{"compound": "Mg2Cd2S3Se", "space_group": "Cmmm, no. 65", "system": "(010) plane strained biaxially by +1%", "method": "PET-OMAD-S (machine-learned potential)", "remark": "without LO-TO splitting", "highest-frequency Γ mode without LO–TO splitting [cm-1]": 279}
{"compound": "MgCd2Te3", "space_group": "P3m1, no. 156", "system": "(0001) plane strained biaxially by +2%", "method": "GW (G₀W₀@LDA)", "computed minimum direct energy gap [eV]": 1.603}
{"compound": "Sr2Ag2AsBi", "space_group": "P-6m2, no. 187", "method": "r2SCAN meta-GGA", "remark": "doubtful", "density of states within about 0.2 eV of the Fermi energy [states/eV per atom]": 0.028}
{"compound": "H4MgZnO4", "space_group": "C2/m, no. 12", "system": "+0.75% [010] uniaxial strain", "method": "DFT-LDA", "E(ε) − E(0) [meV atom⁻¹]": 0.205, "σ (uniaxial, tension positive) [GPa]": 1.170}
{"compound": "Ni4SiGe3", "space_group": "Pm, no. 6", "system": "(010) plane strained biaxially by +1%", "method": "DFT (PBE)", "mean atomic volume [Å3/atom]": 13.5}
{"compound": "Pd4GeSi3", "space_group": "P21/m, no. 11", "method": "DFT (PBEsol)", "ΔH_f [eV per atom]": -0.60}
{"compound": "TaMo3As4", "space_group": "P-6m2", "system": "-1% uniaxial strain along [0001]", "method": "DFT (PBE)", "density of states within about 0.2 eV of the Fermi energy [states/eV per atom]": 0.424, "E(ε) − E(0) [meV atom⁻¹]": 1.410, "σ (uniaxial, tension positive) [GPa]": -2.626}
{"compound": "Au2In6Bi", "space_group": "P-3m1, no. 164", "method": "SevenNet-0 (machine-learned potential)", "elastic stiffness constant C44 [GPa]": 5.79, "ν (Hill average)": 0.425, "v_L (polycrystal) [km s⁻¹]": 2.323, "transverse elastic wave velocity in the polycrystal [km s⁻¹]": 0.839, "Debye temperature Θ_D from the average sound velocity [K]": 93.56}
{"compound": "NaLaHf2O6", "space_group": "P4/mmm", "system": "at 3 GPa", "method": "MACE-MPA-0 (machine-learned potential)", "mean atomic volume [Å3/atom]": 13.6}
{"compound": "wurtzite-derived Zn3MoN4", "method": "GLLB-SC", "computed energy gap [eV]": 3.39}
{"compound": "HfSi4C5", "space_group": "I-4", "method": "DFT (PBEsol)", "remark": "without LO-TO splitting", "highest-frequency Γ mode without LO–TO splitting [cm-1]": 803}
{"compound": "HoIr2Sn2", "space_group": "I4/mmm, no. 139", "method": "MACE-MPA-0 (machine-learned potential)", "remark": "without LO-TO splitting", "highest-frequency Γ mode without LO–TO splitting [cm-1]": 239}